Computed values

We ran MS2 on InAlAsSb (Pmc2_1, orthorhombic) (using the InAlPSb cell parameters) and found that its theoretical smallest direct gap is 0.832 eV.
We ran r2SCAN+rVV10 on bcc molybdenum (under uniaxial strain of +2.4% in the [001] direction, other dimensions fixed) (remark: doubtful) and found that its energy relative to the unstrained cell is 13.69 meV/atom.
When SrAg2Te2 (C2/c) is calculated with HISS, the lowest optical phonon at the zone centre (negative if imaginary) is 11.59 cm⁻¹.
When cadmium metatantalate (C2/m, monoclinic) is calculated with HSE06 (remark: doubtful), the hole mass (harmonic mean over directions) is 1.185 m_e.
We ran HSE06 on Na2ZnSnSe4 (I-42m, tetragonal) (I-42m ordered phase, 33% dissimilar pairs) and found that its energy of formation is -0.78 eV/atom.
We ran PBEsol+DMFT on FeCoSi (P3m1, trigonal) and found that its theoretical band gap is 0.00 eV.
When calcium astatide (P-3m1, trigonal) is calculated with rev-vdW-DF2, the bulk modulus is 13 GPa.
We ran r²SCAN on RbGaP (C2/m) and found that its density is 4.032 g/cm³, its mean distance to the nearest neighbour is 2.700 Å, its lattice constant a is 10.65 Å, its lattice constant b is 3.982 Å, its lattice constant c is 8.360 Å and its β of the conventional cell is 120.1 °.